wurtzite AlN (space group P63mc), Ge on Al's site next to Ge on Al's site, charge -1, spin 1/2, about Cs symmetry, nucleus: Al with 4 N at 1.85 to 1.89 Å, 5.0 Å from the atom with the most spin / HSE06 (remark: this charge is never the stable one; the isotropic part lacks core polarization) / ²⁷Al isotropic hyperfine coupling constant: 13.4 MHz / ²⁷Al dipolar hyperfine coupling b (A_∥ = a_iso + 2b): 0.73 MHz